Calculations on CHCHCCHCO adsorbed on Cu(111) with rev-vdW-DF2 yield a d(C_ads–Cu_surf), shortest of 1.96 Å, a d(O_ads–Cu_surf), shortest of 2.21 Å, a d_max(C-H) within the adsorbate of 1.11 Å, a maximum C-C bond length within the adsorbate of 1.44 Å and an intra-adsorbate C–O bond length of 1.26 Å.